Computed values

DFT (PBEsol) gives the (100) surface of tetragonal intermetallic MgLaZnIn2 (space group I-4m2, tetragonal) (4.5 Å film) a WF of 3.66 eV.